DFT results

Formula & Method & Remark & Adatom adsorption energy, E_ads = E(slab+atom) − E(slab) − E(atom) [eV] \\
\hline
lone Mo adatom on 3% biaxially compressed Cu(111) & r²SCAN+rVV10 & this method missed its lab check on metal adatoms & -2.571 \\
a single Ru adatom on two layers of pseudomorphic Nb on Mo(110) & r²SCAN+rVV10 & this method missed its lab check on metal adatoms; the added element's arrangement is assumed & -5.887 \\
single Ru adatom on one layer of pseudomorphic Cu on Rh(111) & r²SCAN+rVV10 & this method missed its lab check on metal adatoms; the adatom is metastable, as it's lower once it enters or rearranges the surface; it's partly embedded in the top layer; functionals disagree on its spin; the slab's magnetism may be an artefact; the added element's arrangement is assumed & -3.961 \\
single iridium adatom on two pseudomorphic layers of Pt on Ir(111) & DFT-PBEsol & the same calculation in r2SCAN+rVV10 missed its lab check on metal adatoms; functionals disagree on its spin; the added element's arrangement is assumed & -5.068 \\